Simulation summary

We ran LAK on r²SCAN geometries on an O atom (neighbours Zn at 1.87 Å (which has 4 O), Zn at 1.97 Å (4 O), In at 2.06 Å (5 O); 2.54 Å from the defect) at interstitial H (charge 0; as H on metal; nearest metals Zn at 1.7 Å, In at 2.2 Å, Zn at 2.5 Å, Ga at 2.8 Å and In at 3.1 Å) in low-density non-crystalline InGaZnO₄ (mass density 5.24 g/cm³) (remark: a learned potential made the glass; the structure isn't a minimum in HSE06; this form is never the stable one in HSE06) and found that its ¹⁷O isotropic hyperfine coupling constant is -30.8 MHz, its ¹⁷O HFC tensor principal value of least magnitude is -13.5 MHz, its ¹⁷O hyperfine coupling Ayy (intermediate-magnitude principal value) is -13.9 MHz and its largest-magnitude principal value of the ¹⁷O hyperfine tensor is -64.8 MHz.